Q: What does HSE06 on r2SCAN geometries give for an In atom (bonded to 6 O at 2.07 to 2.51 Å) in a-InGaZnO<sub>4</sub> (cooling rate 3 K/ps) (sample 2, generated by quenching, no defect introduced) (remark: such values missed their lab check, which had only other elements; a learned potential made the glass)?
A: The quadrupole coupling C_Q of ¹¹⁵In is -288 MHz.